Crystal & Space group & Case & Method & Result \\
\hline
V2OF4 & P-1 & neutral O interstitial, 28-atom cell & r2SCAN & cell spin magnetic moment 14 μB; maximum site-projected spin moment 1.688 μB \\
Rb2OsO4 & I-42m & - & MS1 & calculated E_g^dir 1.539 eV \\